Simulation summary

| Crystal | Symmetry | Case | Method | Remark | Result | lab value |
|---|---|---|---|---|---|---|
| PoTi2 | P4/nmm, No. 129 | - | DFT (r2SCAN) | - | calculated E_gap 0.00 eV | - |
| NbP(107) surface | I41md, No. 109 | - | DFT (r2SCAN) | - | surface energy γ 2.40 J/m^2 | - |
| AlMn2Pt2Si(100) surface | P21/m, No. 11 | - | DFT (r2SCAN) | - | work function Φ 3.88 eV | - |
| BaBiCuF7 | Pc, No. 7 | - | DFT (r2SCAN) | - | ρ 6.30 g cm⁻³; decomposition energy (negative if stable) 10 meV/atom; E_coh 4.31 eV per atom | - |
| Mg2Sc2Te5 | C2/c, No. 15 | - | r2SCAN+rVV10 | - | ρ 5.10 g cm⁻³; decomposition energy (negative if stable) 41 meV/atom; E_coh 3.95 eV per atom | - |
| N2O7Si | P21, No. 4 | - | r2SCAN+rVV10 | - | ρ 2.29 g cm⁻³; decomposition energy (negative if stable) 66 meV/atom; E_coh 4.43 eV per atom | - |
| CGa8 | C2/c, No. 15 | - | DFT (r2SCAN) | - | magnetic moment 0.00 μB per atom | - |
| BeSnTe4Tl2(310) surface | I-42m, No. 121 | - | r2SCAN+rVV10 | - | surface energy γ 0.39 J/m^2 | - |
| Cs4NNaPbS3 | P-1, No. 2 | - | DFT (r2SCAN) | - | ρ 3.96 g cm⁻³; decomposition energy (negative if stable) 37 meV/atom; E_coh 3.03 eV per atom | - |
| Mo6NbS8 | R-3, No. 148 | - | DFT (r2SCAN) | - | magnetic moment 0.08 μB per atom | - |
| BiNb6Sb(312) surface | Pm-3, No. 200 | - | DFT (r2SCAN) | - | surface energy γ 2.10 J/m^2 | - |
| AlBeNO | P63mc, No. 186 | - | DFT (r2SCAN) | - | mean atomic volume 7.7 Å3/atom | - |
| Si2Te3 | C2/c, No. 15 | - | rev-vdW-DF2 | - | heat of formation -0.02 eV per atom | Si2Te3 (P-31c): formation enthalpy -18.3 kcal/mol (mass spectrometry of vapour) |
| Cu2N4SiSn3 | P21, No. 4 | - | r2SCAN+rVV10 | the magnetic order is undecided | site magnetic moment (max.) 0.26 μ_B; saturation magnetization 0.01 T; magnitude of the spin polarization at the Fermi level 12 %; energetic preference for ferromagnetism over the lowest-lying alternative ordering 1 meV per magnetic atom | - |
| Pa3Si | Pm-3n, No. 223 | - | DFT (r2SCAN) | the magnetic order is undecided | site magnetic moment (max.) 0.84 μ_B; saturation magnetization 0.48 T; magnitude of the spin polarization at the Fermi level 23 %; energetic preference for ferromagnetism over the lowest-lying alternative ordering 3 meV per magnetic atom | - |
| FrRbRaSrBi2 | Pmc21 | (010) surface | DFT (r2SCAN) | - | surface energy γ 0.29 J/m^2 | - |
| Cu3O4Zr | P1, No. 1 | - | DFT (r2SCAN) | - | mean atomic volume 11.6 Å3/atom | - |
| AuCu2O3 | C2, No. 5 | - | DFT (r2SCAN) | - | magnetic moment 0.00 μB per atom | - |
| BaGeSn(01-13) surface | P-3m1, No. 164 | - | DFT (r2SCAN) | - | surface energy γ 0.60 J/m^2 | - |
| BC2NiTh4 | Amm2, No. 38 | - | DFT (r2SCAN) | - | heat of formation -0.36 eV per atom | - |
| BiSe5Sr2Y | C2/m, No. 12 | - | DFT (r2SCAN) | - | heat of formation -1.79 eV per atom | - |
| Ge3LaSc2 | Pnma, No. 62 | - | DFT (r2SCAN) | - | ρ 5.52 g cm⁻³; decomposition energy (negative if stable) 195 meV/atom; E_coh 4.67 eV per atom; density of states at the Fermi level 0.72 per eV per atom | - |
| Fe3Co4Sn | P4/mmm | - | DFT (r2SCAN) | - | ρ 8.75 g cm⁻³; decomposition energy (negative if stable) 48 meV/atom; E_coh 4.64 eV per atom; density of states at the Fermi level 0.23 per eV per atom | - |
| AuCrMg2 | C2/m, No. 12 | - | DFT (r2SCAN) | - | mean atomic volume 19.1 Å3/atom | - |